Simulation summary

LAK on r2SCAN geometries predicts that an O atom (bonded to 2 Ga and 1 Zn; 3.95 Å from the defect) at an O vacancy (charge 0; the missing O was bonded to 2 In and 1 Zn; nearest metals In at 2.1 Å, In at 2.2 Å, Zn at 2.5 Å, Zn at 2.8 Å and Zn at 3.6 Å) in low-density a-InGaZnO$_4$ (ρ = 4.75 g/cm³) (remark: such values missed their lab check; a learned potential made the glass; the sign means little, as η is near 1) has a quadrupole coupling C_Q of ¹⁷O of -3.73 MHz.